Crystal & Case & Method & Remark & Enthalpy at 298 K with respect to the infinitely separated reactants [kJ mol⁻¹] \\
\hline
post-reaction complex for the gas-phase ligand metathesis W(CH$_{3}$)F$_{5}$ + Al(CH$_{3}$)$_{3}$ → W(CH$_{3}$)$_{2}$F$_{4}$ + Al(CH$_{3}$)$_{2}$F & spin singlet & PW6B95-D3(BJ)//ωB97X-D3(BJ) & not checked against measurements & -203.4 \\
pre-reaction complex of the gas-phase silylation NiCl$_{2}$ + SiHCl$_{3}$ → Ni(SiCl$_{3}$)Cl + HCl & triplet spin state & PW6B95-D3(BJ)//ωB97X-D3(BJ) & not checked against measurements & -31.6 \\